Task: estimate the r2SCAN meta-GGA result for O interstitial near SiO2 on both polar faces of GaN (GaN side of interface 1 ((0001) Ga face, adjoining SiO2), distance 0.1 Å, bonded neighbors 2 Si for charge 0 and 2 Ga for charge -2) (remark: one site in one model; the same calculation in HSE06 missed its lab check).
Answer: -1/-2 trap level above the GaN valence band edge 1.61 eV

Task: estimate the TASK result for a Ga vacancy decorated with H near the interface of an Al2O3 overlayer on GaN(0001) (d = 3.4 Å into GaN, interface 1: Ga-polar GaN(0001)/Al2O3) (remark: one site in one model; the defect moves or rebonds away from this site; includes a wider rearrangement of the stack; the same calculation in HSE06 missed its lab check).
Answer: +4/+3 trap level above the GaN valence band edge 0.20 eV and +3/-1 trap level above the GaN valence band edge 0.97 eV

Q: What does TASK give for the V_N + 2H defect close to the interface of Si3N4 on the polar faces of GaN (depth 1.5 Å in a-Si3N4 from interface 1 with the Ga face (0001) of GaN) (remark: one site in one model; one charge is only metastable; the glass itself may hold the carrier; the passivant doesn't stay bonded at the defect; the defect moves or rebonds away from this site; the same calculation in HSE06 missed its lab check)?
A: The +3/+1 trap level above the GaN valence band edge is 0.43 eV and the +2/+1 trap level above the GaN valence band edge is -0.52 eV.

Q: What does HISS give for interstitial H near the interface of HfO2 on GaN(0001) (1.1 Å into the amorphous HfO2 from interface 1, the Ga face, (0001), of GaN against HfO2, bonded to 1 O at charge +1, bonded to 1 Ga + 1 Hf at charge -1) (remark: one site in one model; a metastable level in HSE06; the H stays a proton, with its electrons on the stack's own atoms; its depth differs with its charge; the same calculation in HSE06 missed its lab check)?
A: The 0/-1 trap level above the GaN valence band edge is 2.07 eV.

Task: estimate the HSE06 hybrid DFT result for V_Ga near the interface of pseudomorphic Al0.5Ga0.5N on GaN(0001) (6.2 Å deep in GaN from interface 1, the Ga-polar (0001) face of GaN in contact with Al0.5Ga0.5N, 4-fold N coordinated) (remark: one site in one model; a metastable level; a broken-symmetry spin state; this method missed its lab check).
Answer: +1/0 trap level above the GaN valence band edge 0.70 eV, CTL (+1/0) depth below the GaN CBM 2.51 eV, +1/0 trap level above the Al0.5Ga0.5N valence band edge 1.17 eV and CTL (+1/0) depth below the Al0.5Ga0.5N CBM 2.98 eV

Task: estimate the r2SCAN meta-GGA result for a Ga vacancy near the interface of Al2SiO5 on GaN(0001) (4.1 Å into the GaN from interface 2, the N face, (000-1), of GaN against Al2SiO5, at a site bonded to 4 N) (remark: one site in one model; a metastable level in HSE06; the same calculation in HSE06 missed its lab check).
Answer: +1/0 trap level above the GaN valence band edge 0.49 eV

Q: What does r2SCAN meta-GGA give for a Ga vacancy with added 3 H near the interface of pseudomorphic Al0.25Ga0.75N on GaN(0001) (4.2 Å into the Al0.25Ga0.75N from interface 1, the Ga face, (0001), of GaN against Al0.25Ga0.75N) (remark: one site in one model; the same calculation in HSE06 missed its lab check)?
A: The +1/0 trap level above the GaN valence band edge is 0.02 eV.